Simulation summary

Q: What does anisotropic Eliashberg theory in PBEsol give for TiTeSe (space group #156)?
A: The superconducting critical temperature Tc (anisotropic Migdal–Eliashberg) is 0.2 K.